First-principles data

Formula	Space group	Case	Method	Remark	Result
tetragonal Mn$_{2}$FeGa	P4/mmm	-	PBEsol+DMFT	-	long-time d-shell moment in the paramagnet (maximum over sites) 2.064 μB; maximum equal-time d-shell moment 2.730 μB
tetragonal strontium hydride iodide	P4/nmm	-	HSE06+D3	-	computed width of the largest electronic gap close to E$_{F}$ 4.342 eV; computed energy separation between the highest filled and lowest empty states 4.342 eV
orthorhombic LaZn$_{2}$In (001)	Pmma	film thickness 7.7 Å	GAM	-	workfunction 3.36 eV
orthorhombic CrFe$_{2}$AlB$_{4}$	Pmmm	substitutional Ga on the Al site, 1/4 substitution	DFT (PBEsol)	-	substitution energy E$_{sub}$ 0.70 eV
rhombohedral ordered Mg$_{0.5}$Cd$_{0.5}$S$_{0.75}$Se$_{0.25}$	R3m	substitutional Hg on the Cd site (next to 1 S and 3 Se), 1/8 substitution	DD-RSH-CAM	-	computed width of the largest electronic gap close to E$_{F}$ 2.701 eV; computed energy separation between the highest filled and lowest empty states 2.701 eV
tetragonal Ta$_{5}$Mo$_{2}$ (101)	I4/mmm	film thickness 9.6 Å	DFT (PBEsol)	-	near-Fermi-level density of states (DOS, window half-width ≈ 0.2 eV) 0.881 states/eV per atom
tetragonal Sc$_{2}$HfIr$_{9}$	P4/mmm	neutral antisite Hf on the Ir sublattice (site 2 of 4), supercell of 24 atoms	DFT (r2SCAN)	-	near-Fermi-level density of states (DOS, window half-width ≈ 0.4 eV) 0.743 states/eV per atom
Fe5Co4Pd	P4/m	(110) surface, 9.0 Å film	PBEsol+DMFT	-	long-time d-shell moment in the paramagnet (maximum over sites) 2.876 μB; maximum equal-time d-shell moment 2.968 μB
Ru3Al2Si	P2/m	-	PET-MAD-S 1.6 (machine-learned potential)	-	average volume per atom 12.9 Å3/atom
Hf2NiC	Cmcm	(001) surface, 8.4 Å film	vdW-DF3-opt2	doubtful: it includes the strain energy of another functional's geometry	E$_{surf}$ 2.79 J/m^2
monoclinic gallium monotelluride	C2/m	substitutional In on the Te site (site 3 of 3), 1/18 substitution	DFT-LDA	-	computed energy separation between the highest filled and lowest empty states 0.000 eV
orthorhombic SrNi$_{2}$Si	Pmmn	neutral Ni monovacancy, supercell of 32 atoms	DFT (r2SCAN)	-	average outward breathing displacement of the defect's nearest neighbours -0.009 angstrom; maximum atomic displacement in the host lattice 0.146 angstrom
rhombohedral AlB$_{4}$P$_{3}$As$_{2}$	R3m	substitutional O on the P site (site 1 of 3), 1/12 substitution	DFT (PBEsol)	-	substitution energy E$_{sub}$ -0.58 eV
trigonal TiMo$_{2}$RuN$_{4}$	P$\bar{3}$m1	substitutional O on the N site (next to 3 Mo and 3 Ti), 1/16 substitution	hybrid DFT (HSE06)	doubtful: the cells may differ in a second way, such as a distortion that only some of them made, so their differences needn't come from the stated change	near-Fermi-level density of states (DOS, window half-width ≈ 0.4 eV) 0.346 states/eV per atom
trigonal Ta$_{2}$W$_{3}$Mo$_{4}$ (11$\bar{2}$0)	P$\bar{3}$m1	film thickness 8.9 Å	DFT (r2SCAN)	-	workfunction 4.62 eV
Ru2PtNiAl4	R-3m	neutral Ni-on-Al antisite (next to 6 Al, 1 Ni, 3 Pt and 4 Ru), 32-atom cell	DFT (r2SCAN)	doubtful: the average over energy may be far from the value at the Fermi level itself, and can even change the other way	near-Fermi-level density of states (DOS, window half-width ≈ 0.4 eV) 0.368 states/eV per atom